* CuNiSbS₃ (space group P2₁2₁2₁, #19), tin substituting for antimony: r2SCAN with HSE06 band edges N_unpaired (q = 0) 1, N_unpaired (q = -1) 0.00
* YAM (Y₄Al₂O₉), oxygen monovacancy, 4e site (0.08, 0.51, 0.39): r2SCAN with HSE06 band edges (remark: further charges may be stable) N_unpaired (q = +2) 0.00, N_unpaired (q = +1) 1, N_unpaired (q = 0) 0.00
* Zn4(P2S6)3 (space group C2/m), As on S's site, site 4i at 0.4 0 0.12: r2SCAN+rVV10 with HSE06 band edges N_unpaired (q = +1) 0.00, N_unpaired (q = 0) 1, N_unpaired (q = -1) 0.00
* BaHf₂O₅ (space group C2/m, #12), potassium substituting for barium, Wyckoff position 2a (0, 0, 0): r2SCAN with HSE06 band edges (remark: further charges may be stable) N_unpaired (q = 0) 1, N_unpaired (q = -1) 0.00